Simulation summary

At the hybrid DFT (HSE06) level, interstitial H in amorphous In-Al-Zn oxide (In:Al:Zn = 3:1:2) (remark: a learned potential made the glass; not checked against measurements; leaves out levels buried in the valence band; some of its traps are shallow in r2SCAN, and may ionise in a larger cell) shows a standard deviation over sites of the occupied Kohn-Sham defect level, charge -1, hydroxyl beside two trapped electrons of 0.42 eV.
At the HSE06 (relaxed in HSE06) level, V_O containing one H in a-SnO2 (remark: a learned potential made the glass; not checked against measurements; leaves out levels buried in the valence band; some of its traps are shallow in r2SCAN, and may ionise in a larger cell) shows an inter-site standard deviation of the occupied defect-state Kohn-Sham eigenvalue, charge -1 of 0.38 eV.
At the hybrid DFT (HSE06) level, a single H trapped at an O vacancy in amorphous In–Nb–O with an In:Nb cation ratio of 5:1 (remark: a learned potential made the glass; not checked against measurements; leaves out levels buried in the valence band; some of its traps are shallow in r2SCAN, and may ionise in a larger cell) shows an inter-site standard deviation of the occupied defect-state Kohn-Sham eigenvalue, charge -1 of 0.43 eV.